DFT results

Compound  Case  Method  Remark  Result
gaseous SO2H2⁺  doublet, cation of: dihydridodioxosulfur  ωB97X-D3(BJ)  the ion is at best metastable  highest Hirshfeld spin population on one O atom 0.83; Hirshfeld spin population on each H atom 0.05
gaseous ReO3Cl⁻  doublet, anion of: chlorotrioxorhenium  ωB97X-D3(BJ)  -  highest Hirshfeld spin population on one O atom 0.33; Hirshfeld spin population on the Cl atom 0.07